Calculated properties

formula  symmetry  system  functional  remark  result
gaseous tetrafluoroethylene (C2F4)  -  C atom (bonded to 2 F and C; one of 2 alike), isolated molecule  RPBE ΔSCF on r2SCAN+rVV10 geometries  -  C 1s core ionization energy (vacuum-level reference, calibrated using one measured peak) 296.01 eV; C 1s core-level shift with respect to C bound to 4 H atoms in gaseous CH4 5.17 eV
anatase TiO2  I41/amd  vacancy of Ti, charge 0, spin 1, about C1 symmetry, nucleus: O with 2 Ti at 1.80 to 1.82 Å, 3.25 Å from the atom with the most spin  DD-PBE0 on HSE06 geometries  the state is in doubt  a_iso(¹⁷O) -4.16 MHz; anisotropic part b of the ¹⁷O hyperfine interaction (A∥ = a_iso + 2b) -1.44 MHz; e²qQ/h for ¹⁷O -0.71 MHz; local spin population from Voronoi analysis 0.015 electrons
the gas-phase dissociative ionization e⁻ + GeF4(NHMe2) → GeF4⁺ + HNMe2 + 2 e⁻  -  -  r2SCAN-D4//ωB97X-D3(BJ)  not checked against measurements  thermochemical reaction threshold ΔE(0 K) 15.34 eV
AlN (wurtzite), Gd content 25% of cation sites  -  stress-free, one quasi-random Al36Gd12N48 cell  r2SCAN+rVV10  -  ε⊥(0) relative to c at fixed strain 10.22; static relative permittivity εr along c at constant strain 12.56
vacuum-separated Hf0.5Zr0.5O2 (001) slab containing 2 cation planes and constructed from the tetragonal structure (space group P42/nmc)  -  indexed on a 3.6 × 3.6 × 5.2 Å cell, Hf and Zr in alternate planes, with 2 H2O taken up on each face per 26 Å² cell  PBEsol on r2SCAN+rVV10 geometries  not checked against measurements; the film left that phase as it relaxed, and what it became depends on the search; sensitive to the arrangement of H  abs(E_vac(top face) − E_vac(bottom face)) 0.01 eV
diffusion of the Al interstitial or interstitialcy along the Σ5 (310)[001] symmetric tilt grain boundary in diamond-cubic Si  -  charge +1  DD-PBE0  not checked against measurements; no finite-size charge correction  migration barrier along [001] 0.48 eV
appearance of Cl⁺ from gaseous GaCl2(NSi2H6) under electron impact (co-products: GaCl(NSi2H6) + 2 e⁻)  -  -  PBE0-D3(BJ)//ωB97X-D3(BJ)  not checked against measurements  thermochemical reaction threshold ΔE(0 K) 17.19 eV
fluorinated α-phase Al2O3(0001) with 10.2 F per square nanometre  -  reaction Al* + F* + HI(g) → AlI* + HF(g) at a top Al atom (originally bonded to 3 F and 3 O), in a rebuilt form of the surface, 1.37 nm² cell  r2SCAN+rVV10  not checked against measurements; the starting site has a lower form; the surface has many rebuilt forms, and lower ones may exist  reaction energy of the ligand's uptake 0.27 eV
amorphous 1:1:2 indium-gallium-zinc oxide  -  O atom (bonded to 1 In and 2 Zn; 3.67 Å from the defect) at an O vacancy holding one H (charge +1; as H on metal; the missing O was bonded to 1 Ga and 2 Zn; nearest metals Ga at 1.8 Å, Zn at 2.0 Å, Zn at 2.5 Å, Zn at 3.5 Å and Zn at 3.7 Å)  r2SCAN  not checked against measurements; a learned potential made the glass; without the cell's charged background, about 0.2 eV higher per unit of positive charge; with the core hole its sign may differ  initial-state O 1s core-level shift (CLS) from the mean O binding energy in the defect-free film -0.46 eV; O 1s BE shift (initial state only, same atom, defective minus pristine) 0.01 eV
a-InGaZnO4 obtained at a quenching rate of 3 K ps⁻¹  -  24 In atoms, defect-free, quenched sample 8  r2SCAN  not checked against measurements; a learned potential made the glass  standard deviation of the initial-state In 1s core-level shift across atoms 0.23 eV; most negative deviation of the initial-state indium 1s binding energy from its mean -0.53 eV; maximum ΔEB(In 1s) (initial-state, relative to the atoms' mean) 0.42 eV
O vacancy near the amorphous SiO2/amorphous InGaZnO4 interface  -  1.2 Å into the amorphous InGaZnO4 from interface 2, total charge +2, reaction: H in the O vacancy + H on a nearby anion → the vacancy + H2  r2SCAN + harmonic transition-state theory  one path at one site in one model; the bonds that change differ from those named; may include a change elsewhere in the stack; only H's modes are counted; no tunnelling; not checked against measurements  hydrogen-to-deuterium isotope effect on the backward reaction rate at 125 °C 1.9; hydrogen-to-deuterium isotope effect on the backward reaction rate at 400 °C 1.9
gas-phase reaction SiEt(OMe)3 → SiEt(OMe)2 + OMe  -  -  CCSD(T)//PBE0-D3(BJ)  not checked against measurements  DH_298 (bond dissociation enthalpy) 515.7 kJ/mol
isolated neutral Ti–Co atom pair  -  lowest electronic state found, head-on collision, by centre-of-mass energy  scalar-relativistic CCSD(T)  not checked against measurements  r_min at 30 eV 1.098 Å; r_min at 100 eV 0.886 Å; r_min at 300 eV 0.692 Å; r_min at 1000 eV 0.509 Å; r_min at 3000 eV 0.3449 Å
5-atom Rh cluster on the Pt(111) surface  -  unreacted with the surface  RPBE  the same calculation in r2SCAN+rVV10 missed its lab check  energy of the heaped or upright form less the flat-lying form 0.51 eV
an adlayer of NiCp on Al/Ni-terminated NiAl(110)  -  1.64 nm² cell  rev-vdW-DF2  -  work function at a coverage of 2.4 per nm² 4.28 eV; mean net charge per adsorbate from Bader analysis, coverage 2.4 per nm² -0.63 e; work function at a coverage of 3.0 per nm² 4.28 eV; mean net charge per adsorbate from Bader analysis, coverage 3.0 per nm² -0.59 e; work function at a coverage of 3.7 per nm² 4.22 eV; mean net charge per adsorbate from Bader analysis, coverage 3.7 per nm² -0.60 e
TMGa on the bare TiN(100) surface  -  coverage 0.86 per nm², intact  r2SCAN+rVV10  -  deformation energy of the surface 0.14 eV; deformation energy of the adsorbate 0.62 eV; interaction energy (E_int) of the distorted fragments, adsorbate and surface -2.33 eV; non-local van der Waals contribution to the adsorption energy -0.52 eV
amorphous SiO2 with 4.1 OH per nm²  -  reaction O-H* + MoO2Cl2 → O-MoO2Cl* + HCl at a full inhibitor layer of butylphosphonic acid (bound by BuPO3H2 + OH* → PC4H10O3* + H2O; 3.4 per nm²), 1.45 nm² cell, gas at 10 Pa  transition-state theory on ωB97M-V//r2SCAN+rVV10  not checked against measurements; an unconfirmed saddle; one patch of a glass that a learned potential made; the slab has a lower form; with estimated vibrations  log10 of the surface reaction rate constant relative to the adsorbed state, k in s⁻¹, T = 400 °C -2.2
ZnO (P63mc) with Mo on 6.25% of the Zn sites (2.6×10²¹ cm⁻³)  -  periodic array of neutral dopants, at the undoped r2SCAN lattice, no spin-orbit coupling  LAK on r2SCAN geometries  not checked against measurements  doping-induced valence-band-edge shift ΔEv for the lowest split component (majority spin) -0.046 eV; weight of the valence band maximum (VBM) state in its lowest split level, majority spin 70 %; ΔE on doping, 2nd-lowest split VBM level (majority spin) 3.195 eV; majority-spin spectral weight of the second-lowest level of the split valence band edge 8 %
H-covered Si(001)-2×1, strained by −1.5% in its plane  -  reaction C (second layer) + Si (top layer) → C (top layer) + Si (second layer) (direct exchange between the top two layers; the two bonded atoms swap places directly, with no adatom or vacancy to help), 2.29 nm² cell  RPBE//r2SCAN+rVV10  not checked against measurements  reaction energy (ΔE_rxn) -0.35 eV
rocksalt TiC  #225  point defect Sc_Ti  RPBE  not checked against measurements  V_rel 4.4 Å³; strain derivative of the formation energy under tensile biaxial strain in the (001) plane -98 meV/%; strain derivative of the defect formation energy under uniaxial tension along [100] -39 meV/%
H-covered diamond(001)-2×1  -  reaction H(g) + H* → H2(g) (abstraction by a radical) at a surface C atom, 1.01 nm² cell  RPBE//r2SCAN+rVV10  not checked against measurements  precursor-state adsorption energy before reaction (negative = bound) 0.09 eV; reaction energy ΔE, separated reactants → separated products -0.14 eV; ΔE_rxn from the separated reactants to the adsorbed products, prior to desorption -0.13 eV; product desorption energy -0.01 eV
β-Ga2O3  #12  point defect Cu_Ga, on the Ga site with 6 O neighbours at a mean 2.00 Å, net spin 2 μB at charge 0 and 1 μB at charge -1  HSE06  the host also self-traps holes; such energies were too low in their lab check  vertical transition energy for radiative hole capture, initial charge state -1 1.12 eV; E_abs for hole photoemission to the valence band from q = 0 (vertical) 3.06 eV
the gas-phase reaction Ir(hfac)(CO)2 → Ir(CO)2 + hfac  -  hfac: hexafluoroacetylacetonate  a collision-limit estimate on r2SCAN-D4//PBE0-D3(BJ) with Lindemann falloff  not checked against measurements; spin-orbit coupling is treated only roughly  lg(k_upper / s⁻¹) at 300 °C, 100 Pa of N2 -21.4
HBr on hydroxylated wurtzite ZnO(0001) (5.6 bridging OH/nm²)  -  coverage 0.92 per nm², intact  ωB97M-V//r2SCAN+rVV10  not checked against measurements; the slab has an unscreened polarization field; at best metastable, as a reacted form is lower in r2SCAN+rVV10; a bond of the surface opens  E_ads (negative for stable adsorption) -0.19 eV